{"formula": "LaMg₂Ni₂", "sg": "I4/mmm", "xc": "r²SCAN", "real part of the dielectric function at 633 nm": -6.8, "imaginary part of the dielectric function at 633 nm": 20}
{"formula": "LaIClF", "sg": "R3m", "xc": "r2SCAN+rVV10", "volume per atom [Å³/atom]": 28}